First-principles data

PBE0-D3(BJ)//ωB97X-D3(BJ) gives gaseous La(CF3)2 (name: bis(trifluoromethyl)lanthanum) (remark: not checked against measurements; the neutral has a lower form; this method's vertical and adiabatic electronic energies are in an impossible order, so at least one is poor) an adiabatic EA (anion rearranges during geometry optimization) of 3.07 eV.